Calculations on PtNiGe2 (Pmn21) (+1% uniaxial strain along [001]) with GGA-PBEsol yield a N(EF) of 0.341 states/eV per atom.
Calculations on Co2ZrSi2 (I4/mmm) with GGA-PBE yield a N(EF) of 0.475 states/eV per atom.
Calculations on MoVC2 (P63mc) (at 6 GPa) with GGA-PBE yield a N(EF) of 0.764 states/eV per atom.
Calculations on PdTiGe2 (Pmm2) with GGA-PBE yield a N(EF) of 0.623 states/eV per atom and a mean Fermi speed of 3.653 10⁵ m/s.
Calculations on Pb₂Ga₂Te₅ (P3̄m1, trigonal) with r²SCAN+SOC (remark: doubtful) yield a N(EF) of 0.363 states/eV per atom.
With GGA-PBE, we obtain for hcp platinum (P6₃/mmc, hexagonal) (remark: doubtful) a N(EF) of 1.747 states/eV per atom.
With GGA-PBEsol, we obtain for fluorite-type cobalt disilicide (Fm3̄m, cubic) a N(EF) of 0.343 states/eV per atom and a mean Fermi speed of 7.535 10⁵ m/s.
With GGA-PBE, we obtain for 4H-copper (uniaxial [112̄0] strain of +1.5%, laterally clamped) a N(EF) of 0.299 states/eV per atom and a mean Fermi speed of 9.894 10⁵ m/s.
Calculations on PtCu₅ (C2/m, monoclinic) with r²SCAN yield a N(EF) of 0.338 states/eV per atom.
With GGA-PBEsol, we obtain for HfMoP (P6̄2m, hexagonal) a N(EF) of 0.398 states/eV per atom.
Calculations on hexagonal PtSn with GGA-PBEsol yield a N(EF) of 0.387 states/eV per atom and a mean Fermi speed of 9.417 10⁵ m/s.
Calculations on TiGe2 (Immm) (on the lattice of TiSi2) with GGA-PBE yield a N(EF) of 0.477 states/eV per atom and a mean Fermi speed of 6.348 10⁵ m/s.